First-principles data

Q: What does rev-vdW-DF2 give for SiF4 adsorbed on Ni/Si-terminated NiSi(010) (axes b < a < c)?
A: The longest F–Si bond in the adsorbed species is 1.58 Å.

Q: What does rev-vdW-DF2 give for SiF4 on Si/Mo(321) at an Si precoverage of 16.2 atoms/nm² (1.11 nm² of surface per periodic cell)?
A: The longest F–Si bond in the adsorbed species is 1.58 Å.

Q: What does rev-vdW-DF2 give for SiHF3 on Si-terminated C54-TiSi2(111) (remark: a pose with a barely broken bond is lower; some starts fell apart, so it may be short-lived)?
A: The longest F–Si bond in the adsorbed species is 1.59 Å and the Si-H bond length of the adsorbed species is 1.47 Å.